formula, space group, case, method, theoretical band gap [eV]
InAl3Ga2Se5S, Cm, -, HSE06+D3(BJ), 1.92
LaFeSi3, I4mm, "(100)-oriented surface, 8.3 Å film", HSE06 hybrid DFT, 0.00
Hf2Nb2SeS3Te4, P1, -, rVV10, 0.00
Sb6S4Te5, C2/m, "two-dimensional crystal, 1 layer", r2SCAN meta-GGA, 0.84
V5Sb4, I4/m, "(110)-oriented surface, 13.8 Å film", r2SCAN meta-GGA, 0.00
Ca2BiF, P21/c, "(001)-oriented surface, 6.9 Å film", DFT (PBEsol), 0.94
CuNb2O6, -, "(100) slab, about 11 Å thick (on the ordered crystal's own axes), with S for the outermost O", r2SCAN meta-GGA, 0.45
Ir3Ni, I4/mmm, "(100)-oriented surface, 7.5 Å film", HSE06 hybrid DFT, 0.00
MgZrN2, -, "(001) slab, about 11 Å thick ({11-20} on the underlying hexagonal axes), with Cu for the outermost Mg", HSE06 hybrid DFT, 0.00
NiAg2Al5, R3m, "(11-20)-oriented surface, 5.7 Å film", DFT (PBEsol), 0.00
Zr4NbN4, I4/m, "(100) surface, 7.1 Å film", HSEsol, 0.00
TiCr3Te8, R-3m, "two-dimensional crystal, 1 layer", r2SCAN+rVV10, 0.00